According to r2SCAN, intermetallic La2Rh2In (space group P4/mbm, no. 127) has a magnetization M of 0.00 μ_B/atom.

According to optB86b-vdW, SbAs (antimony arsenide) (space group R3m, no. 160) has a magnetization M of 0.00 μ_B/atom.

According to r2SCANh, Ag8Hf4(AsO4)(PO4)7 (space group P1) has a magnetization M of 0.00 μ_B/atom.

At the r2SCAN+rVV10 level, Hg2SnGeAs4 (space group I-4, no. 82) shows a magnetization M of 0.00 μ_B/atom.

At the r2SCANh level, CaAg8Cd3Zn12Ga8S32 (space group P1) shows a magnetization M of 0.00 μ_B/atom.

According to rev-vdW-DF2, intermetallic SrAcRh (space group Pmmn, no. 59) has a magnetization M of 0.00 μ_B/atom.

According to r2SCAN, intermetallic Zr3Fe8Al (space group R3m, no. 160) has a magnetization M of 1.24 μ_B/atom.

At the r2SCAN+rVV10 level, Al4CO4 (aluminum tetraoxycarbide) (space group Cmc21, no. 36) shows a magnetization M of 0.00 μ_B/atom.

According to r2SCAN, Sc3CrO6 (scandium chromium oxide) (space group R-3, no. 148) (remark: the magnetic order is undecided) has a magnetization M of 0.30 μ_B/atom.

At the r2SCAN+rVV10 level, RhCd7Zn8Sn16Sb32 (space group P-4, no. 81) shows a magnetization M of 0.00 μ_B/atom.

At the r2SCAN level, Sr2FeAlO6 (strontium iron aluminum oxide) (space group P4/mmm, no. 123) shows a magnetization M of 0.36 μ_B/atom.

According to PBEsol, intermetallic Tb2NiRh2 (space group Cmce, no. 64) (remark: 4f moments left out) has a magnetization M of 0.00 μ_B/atom.

At the r2SCAN+U level, Ca2Nd2FeNb3O14 (space group P2/c) (remark: 4f moments left out) shows a magnetization M of 0.00 μ_B/atom.

According to r2SCAN+rVV10, RbHoTe2 (rubidium holmium telluride) (space group R-3m, no. 166) (remark: 4f moments left out) has a magnetization M of 0.00 μ_B/atom.

At the r2SCAN level, Pd4ZnSi (palladium zinc silicide) (space group Pmc21, no. 26) shows a magnetization M of 0.00 μ_B/atom.

According to r2SCAN, Ca3Al2O6 (tricalcium aluminate) (space group R3c, no. 161) has a magnetization M of 0.00 μ_B/atom.

According to HSE06, tetragonal perovskite strontium stannate has a magnetization M of 0.00 μ_B/atom.

At the r2SCAN level, Th2NiP2 (space group P63/mmc) shows a magnetization M of 0.00 μ_B/atom.

According to r2SCAN, ZrPdSb (zirconium palladium antimonide) (space group F-43m, no. 216) has a magnetization M of 0.00 μ_B/atom.

According to r2SCAN, Sc2AlTe (space group Cmcm) has a magnetization M of 0.00 μ_B/atom.

At the r2SCAN level, BaGe3SiO9 (space group P-6c2, no. 188) shows a magnetization M of 0.00 μ_B/atom.

According to r2SCAN, intermetallic CaLaSn2 (space group Pmmn, no. 59) has a magnetization M of 0.00 μ_B/atom.

At the r2SCAN level, intermetallic Pu3Co (space group Cmcm, no. 63) shows a magnetization M of 0.00 μ_B/atom.

According to r2SCAN, BaSBr (space group P21/c) has a magnetization M of 0.00 μ_B/atom.

According to r2SCAN+rVV10, AgF2 (space group Pbcn) has a magnetization M of 0.00 μ_B/atom.

At the r2SCAN level, Zr2Ti2N3 (zirconium titanium nitride) (space group C2/m, no. 12) shows a magnetization M of 0.00 μ_B/atom.

According to r2SCAN, intermetallic Pd5Pt5In2 (space group C2/m, no. 12) has a magnetization M of 0.00 μ_B/atom.

According to HSE06, Sc4InN3 (space group P63/mmc) has a magnetization M of 0.00 μ_B/atom.

At the r2SCAN level, Ti3ZnN (titanium zinc nitride) (space group Pm-3m, no. 221) shows a magnetization M of 0.00 μ_B/atom.

According to r2SCAN, Ca8Nb7O20(PO6)(O2)3 (space group P1, no. 1) has a magnetization M of 0.00 μ_B/atom.

According to r2SCAN+rVV10, Ba4MgSi2N6 (space group Fddd) has a magnetization M of 0.00 μ_B/atom.

According to r2SCAN, RaSr2O3 (radium strontium oxide) (space group P-3m1, no. 164) has a magnetization M of 0.00 μ_B/atom.